{"compound": "tetragonal SbCl3F2", "space_group": "I-4", "method": "r2SCAN+rVV10", "elastic constant (C11) [GPa]": 19.3, "elastic constant (C12) [GPa]": 10.0, "elastic constant (C13) [GPa]": 3.0, "elastic constant (C33) [GPa]": 29.2, "elastic constant (C44) [GPa]": 3.8, "elastic constant (C66) [GPa]": 6.8}
{"compound": "tetragonal PaAsTe", "space_group": "I4/mmm", "method": "r2SCAN+rVV10", "formation energy [eV per atom]": -1.06}
{"compound": "alpha-RhBi4", "method": "r2SCAN+rVV10", "states at Fermi level with spin-orbit coupling [per eV per atom]": 0.24}
{"compound": "orthorhombic Y3MgIn", "space_group": "Cmcm", "method": "r²SCAN", "magnetic moment [μB per atom]": 0.25}
{"compound": "tetragonal FeRh8", "space_group": "I4/mmm", "method": "r²SCAN", "volume [Å³ per atom]": 13.6}
{"compound": "orthorhombic Gd2FeCo2", "space_group": "Immm", "system": "Gd-155 Moessbauer spectrometry", "method": "r²SCAN", "isomer shift against a source in SmPd3 (Gd) [mm/s]": 0.11, "quadrupole coupling (Gd) [mm/s]": -6.06, "field gradient Vzz (Gd) [×10²¹ V/m²]": -13.8, "field gradient's asymmetry (Gd)": 0.51}
{"compound": "monoclinic HfNbNiSi2", "space_group": "C2/m", "method": "r²SCAN", "volume [Å³ per atom]": 14.8}
{"compound": "cubic Y4AlBi", "space_group": "F-43m", "method": "r²SCAN", "states at Fermi level with spin-orbit coupling [per eV per atom]": 0.63}
{"compound": "HfTi2Ga2", "space_group": "P4/mbm", "method": "r²SCAN", "plasma frequency [eV]": 2.24, "rms Fermi velocity [×10⁵ m/s]": 2.10, "resistivity times mean free path [×10⁻¹⁶ Ω m²]": 22.1, "lowest plasma frequency [eV]": 1.76, "highest plasma frequency [eV]": 2.98, "resistivity times mean free path along best axis [×10⁻¹⁶ Ω m²]": 14.1}
{"compound": "MnNi2Al5", "space_group": "I4/mmm", "method": "r²SCAN", "site moments (Mn) [μB]": 3.07, "site moments (Ni) [μB]": -0.05}
{"compound": "hexagonal SrPdGa", "space_group": "P6_3/mmc", "method": "r²SCAN", "mean Bader charge (Sr) [e]": 1.38, "mean Bader charge (Pd) [e]": -1.21, "mean Bader charge (Ga) [e]": -0.17}
{"compound": "monoclinic AuO", "space_group": "C2/m", "method": "r2SCAN+rVV10", "mean Bader basin volume (Au) [Å³]": 19.1, "mean Bader basin volume (O) [Å³]": 10.7}
{"compound": "Na4BaCl6", "space_group": "Cmcm", "method": "r2SCAN+rVV10", "nearest neighbours (Na–Cl) [Å]": 2.70, "nearest neighbours (Ba–Cl) [Å]": 3.04}
{"compound": "C4H12F3FeN2O4S", "space_group": "P-1", "method": "r2SCAN+rVV10", "gap slope with pressure [meV/GPa]": 20.1, "calculated gap slope with log volume [eV]": -0.58, "calculated least direct gap slope with log volume [eV]": -0.59, "log moment slope with log volume": 0.01, "hydrostatic bulk modulus [GPa]": 28.6}
{"compound": "rhombohedral Ni3CuSi6", "space_group": "R-3m", "method": "r²SCAN", "states at the Fermi level [per eV per atom]": 0.16}
{"compound": "monoclinic Sc2Pd2Ga3", "space_group": "C2/m", "method": "r²SCAN", "field gradient Vzz (Sc) [×10²¹ V/m²]": -1.20, "field gradient's asymmetry (Sc)": 0.40, "quadrupole coupling size (Sc) [MHz]": 6.39, "highest NQR line (Sc) [MHz]": 1.35, "field gradient Vzz (Pd) [×10²¹ V/m²]": 3.21, "field gradient's asymmetry (Pd)": 0.54}